First-principles data

BAs(111)B [F4̄3m]/BeS(111)A [F4̄3m] junction, coincidence cell 4
functional: HSE06 hybrid DFT
remark: not checked against measurements
conduction-band edge of BAs above that of BeS: -0.50 eV